{"compound": "zincblende aluminum arsenide", "space_group": "F-43m", "system": "(110) slab, 14.1 Å thick", "measured": "AlAs (F-43m): electron affinity = 3.5 eV (300 K)", "method": "r2SCAN meta-GGA", "EA [eV]": 4.4}
{"compound": "Li2GaAlO4", "space_group": "C2/m", "system": "(010) surface, 4.3 Å film", "method": "DFT (PBE)", "EA [eV]": 3.4}
{"compound": "PbICl", "system": "sheet", "method": "revPBE", "remark": "doubtful", "EA [eV]": 3.8}
{"compound": "Cd3ZnTe4", "space_group": "Cm", "system": "(010) surface, 11.3 Å film", "method": "r2SCAN meta-GGA", "EA [eV]": 3.5}